crystal, space group, theory, result, expt.
La3AuO, Pnma, DFT (r2SCAN), density ρ 8.19 g/cc; energy above the convex hull of competing phases 17 meV/atom; cohesive energy Ec 5.20 eV/atom; DOS(EF) 0.60 per eV per atom, -
InNi₂Ti₃, P4/mmm, DFT (r2SCAN), density ρ 6.75 g/cc; energy above the convex hull of competing phases 52 meV/atom; cohesive energy Ec 4.62 eV/atom; DOS(EF) 0.94 per eV per atom, -
N₃ScZr₂, I4/mmm, DFT (r2SCAN), density ρ 6.30 g/cc; energy above the convex hull of competing phases 5 meV/atom; DOS(EF) 0.24 per eV per atom, -
orthorhombic As₂Ni₃O₈, -, r2SCAN+U, density ρ 5.52 g/cc; energy above the convex hull of competing phases -25 meV/atom, "As2Ni3O8 (monoclinic, P21/c): density 5.37 g/cm³"
Bi₄Na₂O₇, C2/c, r2SCAN+rVV10, density ρ 7.00 g/cc; energy above the convex hull of competing phases 21 meV/atom; cohesive energy Ec 3.93 eV/atom, -
SiW, P4/nmm, DFT (r2SCAN), density ρ 12.58 g/cc; energy above the convex hull of competing phases 6 meV/atom; cohesive energy Ec 6.55 eV/atom; DOS(EF) 0.19 per eV per atom, -
orthorhombic LaO₄Ta, -, DFT (r2SCAN), density ρ 7.76 g/cc; energy above the convex hull of competing phases 6 meV/atom; cohesive energy Ec 7.37 eV/atom, -
CdCu₂GeS₃Te, Cm, r2SCAN+rVV10, density ρ 5.18 g/cc; energy above the convex hull of competing phases 39 meV/atom; cohesive energy Ec 3.58 eV/atom, -
BeCd₃S₄, Pmn2₁, r2SCAN+rVV10, density ρ 4.52 g/cc; energy above the convex hull of competing phases 19 meV/atom; cohesive energy Ec 3.40 eV/atom, -
rutile F₂Mg, P4₂/mnm, DFT (r2SCAN), density ρ 3.18 g/cc; energy above the convex hull of competing phases -3803 meV/atom; cohesive energy Ec 4.99 eV/atom, "density 3.2 g/cm³ (polycrystal, hot-pressed), cohesive energy 4.91 eV per atom (heats of formation)"
SrCa3O4, Cmmm, DFT (r2SCAN), density ρ 3.86 g/cc; energy above the convex hull of competing phases 29 meV/atom; cohesive energy Ec 5.55 eV/atom, -
CaGe₂LiNi₂, P3̄m1, DFT (r2SCAN), density ρ 5.32 g/cc; energy above the convex hull of competing phases -22 meV/atom; cohesive energy Ec 3.98 eV/atom; DOS(EF) 0.42 per eV per atom, -
C₄ScTa₄, I4/m, DFT (r2SCAN), density ρ 12.03 g/cc; energy above the convex hull of competing phases 0 meV/atom; cohesive energy Ec 8.15 eV/atom; DOS(EF) 0.18 per eV per atom, -
211 MAX phase AlCNb₂, -, DFT (r2SCAN), density ρ 6.42 g/cc; energy above the convex hull of competing phases 2 meV/atom; cohesive energy Ec 6.60 eV/atom; DOS(EF) 0.39 per eV per atom, density 6.44 g/cm³ (ceramic)
BiGaSn, I4mm, r2SCAN+rVV10, density ρ 8.68 g/cc; energy above the convex hull of competing phases 185 meV/atom; cohesive energy Ec 2.83 eV/atom; DOS(EF) 0.43 per eV per atom, -
Au₄Si₄Sr₃, Immm, DFT (r2SCAN), density ρ 7.89 g/cc; energy above the convex hull of competing phases 22 meV/atom; cohesive energy Ec 4.05 eV/atom; DOS(EF) 0.43 per eV per atom, -